formula & case & method & remark & result \\
\hline
amorphous In-Ga oxide (In:Ga = 3:1) & O atom (bonded to 3 In and 1 Ga; 2.55 Å from the defect) at interstitial H (charge -1; as H on metal; nearest metals In at 1.8 Å, In at 2.0 Å, Ga at 2.4 Å, In at 2.9 Å and In at 3.5 Å) & HSE06 on r²SCAN geometries & such values missed their lab check; a learned potential made the glass; usually not the lowest form at this charge; includes a lasting rearrangement of the glass; the sign means little, as η is near 1 & ¹⁷O NMR quadrupolar coupling parameter C_Q -4.08 MHz \\
reactant-complex minimum on the gas-phase potential energy surface for the oxidative addition Ru(CO)$_4$ + SiH$_2$Cl$_2$ → Ru(SiH$_2$Cl)Cl(CO)$_4$ & total electron spin 0 & PBE0-D3(BJ)//ωB97X-D3(BJ) & not checked against measurements & enthalpy at 298 K with respect to the infinitely separated reactants -30.3 kJ mol⁻¹ \\
interstitial H near the Si(001)/Si$_4$O$_5$N$_2$ interface & amorphous Si$_4$O$_5$N$_2$ layer, 4.3 Å away from interface 1, bonded to 1 nitrogen when the charge is +1 and to 1 silicon when it is -1 & HISS & one site in one model; shallow levels aren't counted & charge state of lowest formation energy with E$_F$ at the silicon valence band edge 1 e; stable charge state at the Si CBM -1 e \\
isolated system of one neutral beryllium atom and one neutral lanthanum atom & lab energies for Be on stationary La, classical scattering off the repulsive wall of the lowest electronic state found & scalar-relativistic r²SCAN & not checked against measurements & nuclear stopping cross section at 106 eV 33.2 eV Å²; nuclear stopping cross section at 319 eV 52.5 eV Å²; nuclear stopping cross section at 1065 eV 77.7 eV Å²; nuclear stopping cross section at 3195 eV 95.8 eV Å² \\
clean m-ZrO$_2$($\bar{1}$11) & F atom (in F3Si; bonded to Si; one of 2 alike) of reacted SiF4 (split into F3Si (on O and Zr) and F (on Zr)), at a coverage of 0.75/nm² & r²SCAN on r²SCAN+rVV10 geometries & other products may be lower & atoms-in-molecules (AIM) charge on F in the ground state -0.82 e; final-state Bader charge of F, including the core-hole charge 0.01 e; adsorbate's uptake of Bader electrons in response to core ionisation (overstates the charge transfer) 0.16; peak-to-peak variation of the initial-state fluorine 1s shift among like atoms 0.12 eV \\
nitrogen substituting for oxygen in amorphous indium zinc oxide with In:Zn = 5:1 & at an O site with original In–O bond lengths of 2.04, 2.07 and 2.11 Å & r2SCAN & a learned potential made the glass; not checked against measurements, and a related check on crystals missed; the RPA puts such levels lower in energy; one site in one model & charge-state transition level (+/-) under the CBM -0.21 eV \\
gaseous WCl3(NH2) & name: amidotrichlorotungsten & ωB97X-D3(BJ) & - & ZPE 0.796 eV; harmonic frequency of the softest vibrational mode 48 1/cm; highest normal-mode frequency (harmonic) 3649 1/cm \\
the aqueous cleavage of the Si-N bond of Si(NHSiH3)2(OH)-NHSiH3 (a cluster model of silicon nitride) by water (helped by H3PO4) & 3 further explicit waters, etchant at 1 mol/L, associative path & PBE0-D3(BJ)/SMD//B3LYP-D4 & this method missed its lab check & Gibbs free energy of the reactant complex relative to the separated reactants at 25 °C 24.7 kJ mol⁻¹; Gibbs free energy change at 25 °C from the separated reactants to transition state 1 (Si-O bond-forming step) 49.0 kJ mol⁻¹; free energy of intermediate 1 (adduct) at 25 °C with respect to the separated reactants 14.1 kJ mol⁻¹; ΔG of TS2 vs. separated reactants (H transfer, 25 °C) 20.4 kJ mol⁻¹; ΔG of the second intermediate vs. separated reactants (adduct, 25 °C) 6.8 kJ mol⁻¹; ΔG(TS3, Si–O formation) vs. separated reactants at 25 °C 56.4 kJ mol⁻¹ \\